Simulation summary

With r2SCAN meta-GGA, we obtain for an O atom (bonded to 1 In, 1 Ga and 1 Zn; 2.70 Å from the defect) at an O vacancy holding two H (charge +2; as one H on metal and a hydroxyl; the missing O was bonded to 2 In and 1 Zn; nearest metals In at 2.0 Å, Zn at 2.5 Å, Zn at 2.8 Å, Zn at 3.7 Å and Ga at 4.0 Å) in reduced-density amorphous InGaZnO4 (ρ = 4.75 g cm⁻³) (remark: such values missed their lab check; a learned potential made the glass; includes a lasting rearrangement of the glass) an electric quadrupole coupling constant C_Q of the O-17 nucleus of 4.76 MHz and an electric field gradient asymmetry parameter of 0.70.
With RPBE on r2SCAN+rVV10 geometries, we obtain for an orthorhombic (Pca2_1) Hf0.5Zr0.5O2(111) ferroelectric capacitor with Ru(0001) electrodes at zero bias (6 cation planes thick, ordered alloy, at -1% biaxial strain, hcp Ru strained to fit the film, abrupt single-domain model, polarization counted from cubic fluorite) (remark: not checked against measurements) an out-of-plane E-field in the film (negative if depolarizing) of 1.4 MV/cm.
Calculations on an O vacancy near the SiO2/Si(001) interface (model 2) (site with 2 bonded Si neighbours, 0.8 Å into Si from interface 1) with r2SCAN meta-GGA (remark: one site in one model; shallow levels aren't counted) yield a stable charge state throughout the Si band gap of 0.00 e.
With LDA on r2SCAN geometries, we obtain for the coherent twin boundary on (10-12) in Cd [P63/mmc] (after sliding sideways from the ideal structure) (remark: not checked against measurements) a fault energy per unit area of 63.5 mJ/m².